DFT results

## C<sub>4</sub>H<sub>8</sub>N<sub>10</sub>S<sub>8</sub> in P-1, #2
r2SCAN+D4 results
remark: doubtful
hole eff. mass (directional harmonic avg.): 2.383 m0

## C<sub>6</sub>H<sub>7</sub>N<sub>3</sub>O<sub>3</sub> in P2<sub>1</sub>/c, #14, +0.8% (001) biaxial strain
r²SCAN results
remark: doubtful
hole eff. mass (directional harmonic avg.): 5.236 m0

## BaSrZr<sub>2</sub>O<sub>6</sub> in P4mm, #99, using the BaSrTi<sub>2</sub>O<sub>6</sub> cell parameters
GGA-PBEsol results
hole eff. mass (directional harmonic avg.): 0.616 m0

## LiNbRhTl in F-43m
LDA results
hole eff. mass (directional harmonic avg.): 0.290 m0